Simulation summary

According to HSE12, the tetragonal BaFeRhAs₂(100) surface [I-4m2] (7.9 Å film) (remark: doubtful: it includes the strain energy of another functional's geometry) has a surface formation energy of -0.23 J/m^2. According to DFT (PBEsol), the tetragonal TiMo₂Ga₂(100) surface [P4/mbm] (6.7 Å film) has a surface formation energy of 2.77 J/m^2. According to PET-OMat-S (machine-learned potential), the hexagonal Ag₅Se(10-10) surface [P-62m] (4.4 Å film) has a surface formation energy of 0.81 J/m^2. At the DFT (PBEsol) level, the (11-20) surface of Rb2K2BeAs2 [R-3m] (11.4 Å film) shows a surface formation energy of 0.29 J/m^2. According to r2SCAN meta-GGA, the tetragonal Ti₄IrCu(110) surface [P4/mmm] (8.5 Å film) has a surface formation energy of 2.17 J/m^2. At the SevenNet-l3i5 (machine-learned potential) level, the orthorhombic SrMgSn(001) surface [Pnma] (17.5 Å film) shows a surface formation energy of 0.51 J/m^2. According to HISS, the monoclinic Mg₂Cd₂STe₃(010) surface [Cm] (8.9 Å film) (remark: doubtful: it includes the strain energy of another functional's geometry) has a surface formation energy of 0.33 J/m^2. According to BEEF-vdW, the (100) surface of Cs2PdH4 [P42/mnm] (6.1 Å film) (remark: doubtful: it includes the strain energy of another functional's geometry) has a surface formation energy of 0.20 J/m^2.